Calculated properties

Q: What does LDA give for SnSi$_{2}$Ge$_{3}$(110) (Cmc2$_{1}$, orthorhombic) (hydrogen-terminated film, 7.9 Å thick)?
A: The IP is 4.56 eV.

Task: estimate the SOGGA result for Hf$_{4}$Zr$_{2}$CN$_{5}$(010) (C2/m, monoclinic) (film thickness 4.8 Å) (remark: doubtful: it includes the strain energy of another functional's geometry).
Answer: specific surface energy 3.32 J m⁻²

Q: What does r²SCAN give for S replacing Ge (SGe) (site 1 of 3) in SiGe (P3m1, trigonal) (1 in every 12 substituted)?
A: The substitution energy E$_{sub}$ is 1.16 eV.

Q: What does PBEsol+DMFT give for MnFe$_{2}$Al$_{3}$ (P2/m, monoclinic)?
A: The maximum long-time d-shell magnetic moment in the paramagnetic phase is 2.420 Bohr magnetons and the largest unscreened (instantaneous) d-shell local moment is 2.811 Bohr magnetons.

Task: estimate the PBEsol result for a neutral Rh-on-Sc antisite (site 3 of 3) in Sc5Rh4Sn (P4/mmm) (40-atom cell, from the pure elements) (remark: doubtful).
Answer: defect formation energy 1.42 eV

Task: estimate the PBEsol result for vanadium replacing Mo in iron(II) molybdate (F-43m, cubic) (1 in every 4 substituted).
Answer: DOS within ~0.4 eV of E$_{F}$ 0.364 states/eV per atom, spin polarisation in the vicinity of the Fermi level -100 %, net spin magnetic moment per cell 17 Bohr magnetons and largest on-site spin moment 3.326 Bohr magnetons

Q: What does r²SCAN give for the neutral Al self-interstitial (Al$_{\mathrm{i}}$) in Sc$_{3}$ZnAl$_{3}$Ge$_{2}$ (P31m, trigonal) (supercell of 27 atoms)?
A: The DOS within ~0.4 eV of E$_{F}$ is 0.435 states/eV per atom.

Q: What does PBEsol give for Ba replacing Ca (BaCa) in Ca$_{2}$AgGa$_{6}$Sn (C222, orthorhombic) (1 in every 6 substituted)?
A: The lattice constant a is 6.179 Å, the unit cell dimension b is 6.170 Å, the c is 10.95 Å, the average bond length at the dopant site (16 nearest neighbors) is 3.441 Å and the relative change in mean atomic volume is 1.833 %.

Q: What does HSEsol give for TiTa$_{6}$Nb$_{2}$(11-20) (P-3m1, trigonal) (film thickness 4.6 Å)?
A: The work function φ is 4.71 eV.

Q: What does PBEsol give for Ag replacing Pd (AgPd) (site 2 of 3) in Mg$_{2}$Pd$_{3}$Sn$_{2}$ (R3m, rhombohedral) (1 in every 12 substituted)?
A: The DOS within ~0.4 eV of E$_{F}$ is 0.376 states/eV per atom.

Task: estimate the r²SCAN result for a neutral Pd-on-Y antisite (PdY) (site 1 of 2) in Y$_{3}$RhPd$_{2}$InSn$_{2}$ (Cm, monoclinic) (supercell of 27 atoms).
Answer: DOS within ~0.4 eV of E$_{F}$ 0.520 states/eV per atom

Task: estimate the PBEsol result for MgY$_{2}$GeO$_{6}$(11-20) (R-3, rhombohedral) (film thickness 10.8 Å).
Answer: IP 6.31 eV

Task: estimate the LDA result for the neutral Al self-interstitial (Al$_{\mathrm{i}}$) in Ag$_{3}$Al$_{5}$ (P2/m, monoclinic) (supercell of 32 atoms).
Answer: DOS within ~0.4 eV of E$_{F}$ 0.292 states/eV per atom

Task: estimate the vdW-DF result for Bi replacing Ge (BiGe) in wurtzite-stannite Cu$_{2}$HgGeS$_{4}$ (Pmn2$_{1}$, orthorhombic) (1 in every 4 substituted) (remark: doubtful: it includes the strain energy of another functional's geometry).
Answer: substitution energy E$_{sub}$ 1.04 eV

Q: What does r2SCAN+SOC give for Ta$_{6}$V$_{7}$(10-11) (R-3m, rhombohedral) (film thickness 12.8 Å) (remark: doubtful: it includes the strain energy of another functional's geometry)?
A: The specific surface energy is 2.92 J m⁻².

Q: What does PBEsol give for a neutral Ti-site vacancy (VTi) (6-fold site) in Ti$_{3}$Nb$_{3}$Si$_{4}$ (Amm2, orthorhombic) (30-site supercell, all Δμ = 0 relative to the elemental phases)?
A: The defect formation energy is 3.89 eV.